PET-MAD-S 1.6 (machine-learned potential) predicts that Na₃HgF₆ [R3, #146] has a shear modulus (VRH average) of 14.20 GPa, a Hill Young's modulus EH of 38.53 GPa, an elastic stiffness constant C11 of 65.95 GPa, an elastic stiffness constant C12 of 40.44 GPa, an elastic stiffness constant C13 of 36.25 GPa and an elastic stiffness constant C33 of 51.58 GPa.